Formula  Space group  Case  Method  Result
ordered Hf2CrZn0.5Cd0.5  Pmmm, #47  m/n superlattice, m = 2, n = 2  MACE-MPA-0 (machine-learned potential)  atomic volume 18.3 Å³/atom
SrPt2Ge  R-3m, #166  -  PBEsol  density of electronic states g(E) within roughly 0.4 eV on either side of the Fermi level 0.437 states/eV per atom